Formula	Space group	System	Method	Remark	Result
cubic Ir7Mo	No. 225	neutral iridium-site vacancy (next to 10 Ir and 2 Mo), 32-atom supercell	DFT-r2SCAN	-	near-Fermi-level density of states (DOS, window half-width ≈ 0.4 eV) 0.791 states/eV per atom
orthorhombic NiDySi2	No. 63	(001)-oriented surface, 3.9-Å-thick slab	DFT-PBEsol	not the ground state; doubtful	near-Fermi-level density of states (DOS, window half-width ≈ 0.2 eV) 2.511 states/eV per atom
Ta3NbRu4	P4/mmm	-	DFT-PBEsol	-	ΔHf -0.27 eV atom⁻¹
Al2NbTa2	-	slab cut parallel to the (100) plane, ~14 Å thick, indexed on the ordered crystal's axes, outermost Al replaced by Zn	DFT-HSE06	-	computed energy gap 0.00 eV
hexagonal ZnLaMg	No. 189	(10-10)-oriented surface, 19.1-Å-thick slab	DFT-HSE06	-	work function Φ 2.73 eV
CsCaAt3	Cmcm	I substituting for At (4-fold site), 16.7% I	DFT-PBEsol	-	computed largest spacing between adjacent energy levels near the Fermi level 2.838 eV; computed E_LUMO − E_HOMO 2.838 eV
orthorhombic AlCu4Ti3	No. 25	substitutional zinc impurity at the aluminum site, 1 in every 4 substituted	DFT-r2SCAN	-	unit-cell parameter a 3.017 Å; unit cell dimension b 6.204 Å; lattice parameter c 5.898 Å; mean dopant–neighbour distance over the 14 closest atoms 2.813 Å; relative variation of the volume per atom -0.119 %
triclinic SnAg2AsSe4	No. 1	neutral selenium-site vacancy (next to 3 Ag, 2 As and 1 Sn), 32-atom supercell	DFT-HSE06	-	near-Fermi-level density of states (DOS, window half-width ≈ 0.4 eV) 0.228 states/eV per atom